- BaAg₄TeSe₂ in Cmcm, No. 63, temperature: 300, doping: 20: scattering in proportion to the density of states in r2SCAN with spin-orbit coupling Seebeck coefficient with 10²⁰ electrons per cm³ at 300 K, with scattering in proportion to the density of states 8 μV/K, Seebeck coefficient with 10²⁰ holes per cm³ at 300 K, with scattering in proportion to the density of states 17 μV/K
- kesterite-type copper zinc germanium sulfide, temperature: 300, doping: 20: scattering in proportion to the density of states in r2SCAN with spin-orbit coupling Seebeck coefficient with 10²⁰ electrons per cm³ at 300 K, with scattering in proportion to the density of states 3 μV/K, Seebeck coefficient with 10²⁰ holes per cm³ at 300 K, with scattering in proportion to the density of states 98 μV/K
- CsMgBi in P4/nmm, No. 129, temperature: 300, doping: 20: scattering in proportion to the density of states in r2SCAN with spin-orbit coupling Seebeck coefficient with 10²⁰ electrons per cm³ at 300 K, with scattering in proportion to the density of states -34 μV/K, Seebeck coefficient with 10²⁰ holes per cm³ at 300 K, with scattering in proportion to the density of states 36 μV/K
- Ba₂ZnAs₂ in Ibam, No. 72, temperature: 300, doping: 20: scattering in proportion to the density of states in r2SCAN Seebeck coefficient with 10²⁰ electrons per cm³ at 300 K, with scattering in proportion to the density of states -25 μV/K, Seebeck coefficient with 10²⁰ holes per cm³ at 300 K, with scattering in proportion to the density of states 203 μV/K